Calculated properties

When the gas-phase dissociation SbO(OH)2⁺ (rearranged) → SbO(OH) + OH⁺ is calculated with ωB97M-V//ωB97X-D3(BJ) (remark: not checked against measurements), the ΔE of dissociation at 0 K is 5.72 eV.
We ran rev-vdW-DF2//r²SCAN+rVV10 on the reaction Me* → CH2* + H* (ligand's decomposition on a metal; following CH4 → Me* + H) on Mo(110) surface, no adsorbates or surface termination groups (1.12 nm² surface cell) (remark: not checked against measurements) and found that its ΔE_rxn is -0.17 eV and its E_rxn to the product, at the best site located is -0.27 eV.